| Formula | System | Functional | Remark | Minimum adsorbate–substrate bond length d(Cl–Mo) [Å] | d_max(Cl–Mo_surf) [Å] | Height along the surface normal, measured from the adsorbate-free slab's topmost heavy atom [Å] |
|---|---|---|---|---|---|---|
| 0.5 ML O(3-fold hollow)/Mo(110)-(2×1) | Cl atom (bonded to 3 Mo of the surface; one of 2 alike) of reacted Cl2 (split into 2 × Cl (on Mo)), coverage 0.89 per nm² | r²SCAN+rVV10 | other products may be lower | 2.48 | 2.65 | 0.8 |